Crystal & Case & Method & Remark & Result \\
\hline
fluorinated monoclinic HfO2(-111), with 18.3 F per nm², after adding 6.1 HF per nm² & one impact of a neutral 50 eV Ar atom, incidence along the surface normal, lateral distance 1.12 Å to the H atom 2.2 Å below the top and 0.58 Å to the O atom 2.9 Å below the top, slab temperature 0 K & RPBE molecular dynamics & not checked against measurements; one trajectory, not a mean & kinetic energy of the reflected Ar 2.67 eV; share of its energy that the reflected Ar keeps 5.3 % \\
Mo(110), with half a layer of O in threefold hollows (2×1) & one impact of a neutral 35 eV Ar atom, incident along the normal, aimed at a point 0.1 Å from the highest atom, which is O, on a line that passes 0.10 Å from O 1.1 Å above the top and 1.65 Å from Mo at the top, slab at 0 K & r²SCAN molecular dynamics & not checked against measurements; one trajectory, not a mean & kinetic energy of the reflected Ar 2.53 eV; share of its energy that the reflected Ar keeps 7.2 %; exit angle of the reflected Ar (from the normal) 4 degrees; scattering angle of the reflected Ar (from its incident direction) 176 degrees \\